Task: estimate the DFT-PBE result for Zn$_2$Al$_2$Ni$_3$Mn in P4mm (2 + 2 superlattice).
Answer: electronic density of states near the Fermi level (within about 0.4 eV) 0.496 states/eV per atom, spin polarization P close to the Fermi level -14.09 % and highest spin moment of any atom 2.953 Bohr magnetons

Task: estimate the revPBE result for ZnCCo$_3$ in Pm$\bar{3}$m.
Answer: electronic density of states near the Fermi level (within about 0.4 eV) 0.911 states/eV per atom, spin polarization P close to the Fermi level -28.53 % and highest spin moment of any atom 0.406 Bohr magnetons

Q: What does revPBE give for PtNiRu$_2$GeSi$_3$ in Pm (2 + 2 superlattice)?
A: The electronic density of states near the Fermi level (within about 0.4 eV) is 0.292 states/eV per atom.

Q: What does DFT-PBEsol give for PtNi$_6$CuFe$_2$Y$_2$ in P$\bar{6}$m2 (2 + 2 superlattice)?
A: The electronic density of states near the Fermi level (within about 0.4 eV) is 0.967 states/eV per atom, the spin polarization P close to the Fermi level is -42.41 % and the highest spin moment of any atom is 2.620 Bohr magnetons.

Q: What does LAK give for Ni$_2$Pt$_2$Fe$_3$Mn in Amm2?
A: The electronic density of states near the Fermi level (within about 0.4 eV) is 0.508 states/eV per atom, the spin polarization P close to the Fermi level is -50.70 % and the highest spin moment of any atom is 3.765 Bohr magnetons.

Task: estimate the rSCAN result for Pt$_2$GeSi in Pmc2$_1$.
Answer: electronic density of states near the Fermi level (within about 0.4 eV) 0.238 states/eV per atom

Task: estimate the PW91 result for Rh in Fm-3m.
Answer: electronic density of states near the Fermi level (within about 0.4 eV) 1.467 states/eV per atom

Q: What does DFT-PBE give for SnCu$_3$ in P6$_3$/mmc?
A: The electronic density of states near the Fermi level (within about 0.4 eV) is 0.274 states/eV per atom.

Q: What does WC give for Ta$_2$Ti$_2$CN in Cmmm (1 + 1 superlattice)?
A: The electronic density of states near the Fermi level (within about 0.4 eV) is 0.490 states/eV per atom.

Q: What does revPBE give for FeNiGe in P63/mmc?
A: The electronic density of states near the Fermi level (within about 0.4 eV) is 0.876 states/eV per atom, the spin polarization P close to the Fermi level is -53.76 % and the highest spin moment of any atom is 2.450 Bohr magnetons.

Task: estimate the SCAN result for PdPtSiGe in Pmc2$_1$ (1 + 1 superlattice).
Answer: electronic density of states near the Fermi level (within about 0.4 eV) 0.260 states/eV per atom

Q: What does rev-vdW-DF2 give for Ta$_2$NbTiSi$_8$ in C222 (1 + 1 superlattice)?
A: The electronic density of states near the Fermi level (within about 0.4 eV) is 0.323 states/eV per atom.

Task: estimate the DFT (LDA) result for HgCdAs$_4$ in F222 (1 + 1 superlattice).
Answer: electronic density of states near the Fermi level (within about 0.4 eV) 0.144 states/eV per atom

Q: What does DFT (r2SCAN) give for Nb$_3$AsP$_2$ in Imm2?
A: The electronic density of states near the Fermi level (within about 0.4 eV) is 0.245 states/eV per atom.

Task: estimate the r2SCAN+D3(BJ) result for Ga$_2$NP in P3m1.
Answer: electronic density of states near the Fermi level (within about 0.4 eV) 0.057 states/eV per atom

Task: estimate the DFT-PBEsol result for ZrHfS$_2$TeSe in P3m1 (2 + 2 superlattice).
Answer: electronic density of states near the Fermi level (within about 0.4 eV) 0.182 states/eV per atom